Q: What does r²SCAN give for trirutile Bi₂MgO₆?
A: The ΔEf is -1.39 eV/atom.

Task: estimate the SCAN result for BaIr₃Al₄ (space group #123).
Answer: ΔEf -0.79 eV/atom